A neutral I monovacancy in a sheet of BaPbI (24-atom cell, from the pure elements) was studied in MACE-MPA-0 (machine-learned potential), where its E_form equals 2.6 eV. Within MACE-MPA-0 (machine-learned potential), a neutral Sn antisite on the Y site in hexagonal YPd2Sn (P6_3/mmc, no. 194) (32-atom cell, from the pure elements) is found to have an E_form of 1.8 eV. Within DFT-PBEsol, a neutral Al monovacancy in monoclinic NiCu2Al (Cm, no. 8) (36-atom cell, from the pure elements) is found to have an E_form of 1.1 eV. Within DFT-HSE06, a neutral B interstitial defect in trigonal Ta5WAl2C4 (P-3m1, no. 164) (48-atom cell, from the pure elements) (remark: doubtful: it includes the strain energy of another functional's geometry) is found to have an E_form of 2.2 eV. A neutral P monovacancy (site 2 of 3) in orthorhombic ordered InP0.5As0.5 (Pmm2, no. 25) (32-atom cell, from the pure elements) was studied in MACE-MPA-0 (machine-learned potential), where its E_form equals 1.9 eV. Within DFT-r2SCAN, a neutral C monovacancy (site 4 of 4) in monoclinic Ti5V3C4 (Cm, no. 8) (36-atom cell, from the pure elements) is found to have an E_form of 2.8 eV. Within DFT-r2SCAN, a neutral Te interstitial in KTlTe5 (Cm) (28-atom cell, from the pure elements) (remark: doubtful: it includes the strain energy of another functional's geometry) is found to have an E_form of 1.6 eV. A neutral Hg antisite on the Sn site in triclinic Cs2SnHg2Te4 (P-1, no. 2) (36-atom cell, from the pure elements) was studied in DFT (LDA) (remark: doubtful: it includes the strain energy of another functional's geometry), where its E_form equals 0.7 eV. A neutral Ge monovacancy in hexagonal BaAlGe (P6_3/mmc, no. 194) (48-atom cell, from the pure elements) was studied in DFT-HSE06 (remark: doubtful: it includes the strain energy of another functional's geometry), where its E_form equals 2.6 eV. A neutral In antisite on the Sb site (site 2 of 4) in monoclinic ordered InAs0.2Sb0.8 (Cm, no. 8) (30-atom cell, from the pure elements) was studied in DFT-PBEsol (remark: doubtful), where its E_form equals 1.3 eV. A neutral Y monovacancy in monoclinic YAu6Al (C2/m, no. 12) (32-atom cell, from the pure elements) was studied in DFT-HSE06 (remark: doubtful: it includes the strain energy of another functional's geometry), where its E_form equals 3.1 eV. A neutral Cu-on-Ni antisite in NiCu2 (P-3m1) (27-atom cell, Cu-rich) was studied in DFT-HSE06 (remark: doubtful: it includes the strain energy of another functional's geometry), where its E_form equals -2.0 eV. A neutral Pb antisite on the Sn site (site 1 of 3) in monoclinic Pb4Sn3S5Se2 (Cm, no. 8) (42-atom cell, from the pure elements) was studied in DFT-HSE06, where its E_form equals -0.4 eV. A neutral Zn monovacancy in triclinic La13Zn2 (P-1, no. 2) (30-atom cell, La-rich) was studied in r2SCAN+D4, where its E_form equals 0.5 eV. Within HSE06+D3(BJ), a neutral Se monovacancy (next to 2 Ir and 1 Ni) in monoclinic IrNiSe4 (C2/m, no. 12) (36-atom cell, from the pure elements) (remark: doubtful: it includes the strain energy of another functional's geometry) is found to have an E_form of 2.2 eV. A neutral Ar interstitial in CaMgCu (Pbcm) (24-atom cell, from the pure elements) was studied in DFT-PBEsol, where its E_form equals 3.1 eV. Within DFT-PBEsol, a neutral Se antisite on the Sn site in triclinic K2SnSe3 (P-1, no. 2) (36-atom cell, from the pure elements) is found to have an E_form of 1.9 eV. A neutral Ca monovacancy (site 1 of 2) in monoclinic Ca3Hf2ZrAs6 (C2/m, no. 12) (36-atom cell, from the pure elements) was studied in DFT-PBEsol, where its E_form equals 4.2 eV. Within OFR2, a neutral Ni vacancy (12-fold site) in Ni5InP (P4/mmm) (28-atom cell, from the pure elements) (remark: doubtful: it includes the strain energy of another functional's geometry) is found to have an E_form of 0.6 eV. A neutral native Ga interstitial in tetragonal In4Ga3Sb7 (I-4m2, no. 119) (28-atom cell, from the pure elements) was studied in DFT-PBEsol, where its E_form equals 1.4 eV. Within DFT-HSE06, a neutral N monovacancy in trigonal Sc3N2 (P-3m1, no. 164) (35-atom cell, Sc-rich) (remark: doubtful: it includes the strain energy of another functional's geometry) is found to have an E_form of 0.6 eV. A neutral In antisite on the Nb site in a sheet of InNbO3 (30-atom cell, from the pure elements) was studied in DFT-PBEsol, where its E_form equals 5.9 eV. Within rev-vdW-DF2, a neutral Sn monovacancy (site 1 of 4) in tetragonal ordered Sn0.5Ge0.0625Si0.4375 (P-4, no. 81) (32-atom cell, from the pure elements) (remark: doubtful: it includes the strain energy of another functional's geometry) is found to have an E_form of 3.0 eV. Within MS2, a neutral Ca monovacancy (next to 2 Ca and 6 Mg) in rhombohedral Ca4Mg3 (R-3, no. 148) (28-atom cell, Ca-rich) (remark: doubtful: it includes the strain energy of another functional's geometry) is found to have an E_form of 0.8 eV.